Computed values

According to r2SCAN+rVV10, melt-quenched amorphous Sb$_{0.26}$Te$_{0.74}$ (remark: a learned potential made the glass; this method failed its lab check; its conductivities tend to be low) has an Allen–Feldman κ at 600 K of 0.162 W m-1 K-1.